{"formula": "chalcopyrite-type CuPN2", "case": "B_P, 1 in every 8 substituted", "xc": "r2SCAN", "energy of substitution [eV]": 0.0}